Calculated properties

- ScZrMnCo3 (R3m, rhombohedral): DFT-r2SCAN unscreened free-carrier plasma energy ħω_p 3.33 eV, ħω of the lowest plasmon 9.57 eV, plasmonic quality factor −ε1/ε2 at 633 nm 0.00, solar absorptivity of the opaque material 39 %, visible light transmittance of a 10 nm film 17 %, width of the photon-energy range with hyperbolic dispersion 0.00 eV